formula; space group; system; functional; result
ordered Ga0.375Al0.625P; Amm2, No. 38; Sn replacing Ga (Sn_{Ga}) (site 2 of 2), 1 of 6 replaced; DFT (r2SCAN); "calculated widest gap near the Fermi level 1.772 eV; calculated gap between filled and empty levels 0.000 eV"
Cs2F5OSb; I4mm, No. 107; neutral vacancy on the F sublattice (V_{F}) (3-fold site), 36 atoms per supercell; DFT (PBEsol); "calculated widest gap near the Fermi level 1.439 eV; calculated gap between filled and empty levels 0.796 eV"
CdSiN2; Pna21; P substituting for N (site 2 of 2), 1 in 16; DFT (PBEsol); "calculated widest gap near the Fermi level 1.092 eV; calculated gap between filled and empty levels 1.092 eV"
AlCr2S6Sc; R3, No. 146; -; TM; "calculated widest gap near the Fermi level 0.944 eV; calculated gap between filled and empty levels 0.944 eV"
ordered Sc0.625Al0.375N; R-3m, No. 166; -; DFT (r2SCAN); "calculated widest gap near the Fermi level 0.828 eV; calculated gap between filled and empty levels 0.828 eV"
AlFO4Se; P-1, No. 2; neutral vacancy on the Al sublattice (V_{Al}) (site 1 of 2), 28 atoms per supercell; DFT (r2SCAN); "calculated widest gap near the Fermi level 3.095 eV; calculated gap between filled and empty levels 0.000 eV"
PtNi3O6; R3; -; r²SCAN0; "calculated widest gap near the Fermi level 2.039 eV; calculated gap between filled and empty levels 2.039 eV; largest spin moment on one atom 1.777 μB"
In5Al2Sb7; P1; Mg substituting for In (site 1 of 3), 1 in 10; hybrid DFT (HSE06); "calculated widest gap near the Fermi level 0.813 eV; calculated gap between filled and empty levels 0.000 eV"
Ca2N4SnZr; P2/m, No. 10; In replacing Ca (In_{Ca}) (site 2 of 2), 1 of 8 replaced; hybrid DFT (HSE06); "calculated widest gap near the Fermi level 2.244 eV; calculated gap between filled and empty levels 0.000 eV"
MgO6Zn5; P-4m2, No. 115; neutral H interstitial (H_{i}), 48 atoms per supercell; vdW-DF2; "calculated widest gap near the Fermi level 1.089 eV; calculated gap between filled and empty levels 0.000 eV"
thortveitite-type scandium pyrogermanate; -; -; GW (G0W0@r²SCAN); "calculated widest gap near the Fermi level 6.845 eV; calculated gap between filled and empty levels 6.845 eV"
CdCs2S2; Ibam, No. 72; Cl replacing S (Cl_{S}), 1 of 12 replaced; HISS; "calculated widest gap near the Fermi level 1.846 eV; calculated gap between filled and empty levels 1.131 eV; net spin moment of the cell 1 μB; largest spin moment on one atom 0.180 μB"
As5Ga7P2; I-4m2, No. 119; -; MN15; "calculated widest gap near the Fermi level 2.883 eV; calculated gap between filled and empty levels 2.883 eV"
Bi3InS6; Cm, No. 8; Se replacing S (Se_{S}) (site 3 of 6), 1 of 18 replaced; r²SCAN+D3(BJ); "calculated widest gap near the Fermi level 1.183 eV; calculated gap between filled and empty levels 1.183 eV"
AtCa2Sb; R-3m, No. 166; neutral vacancy on the At sublattice (V_{At}), 28 atoms per supercell; sX-LDA; "calculated widest gap near the Fermi level 0.552 eV; calculated gap between filled and empty levels 0.186 eV; net spin moment of the cell 1 μB; largest spin moment on one atom 0.010 μB"
Pb2Cd6S3Se5; Cm; Te substituting for S (site 2 of 3), 1 in 6; N12-SX; "calculated widest gap near the Fermi level 1.034 eV; calculated gap between filled and empty levels 1.034 eV"